First-principles data

PdRu3Li3O8 [R-3m] by r2SCAN meta-GGA => net spin moment 0.20 μ_B/atom